Formula, Symmetry, Functional, Remark, Energy of mixing from WCrN2 and WCrP2 in the P3m1 structure [meV/atom]
trigonal Cr2NP3W2, #156, DFT-PBE, doubtful, 152.5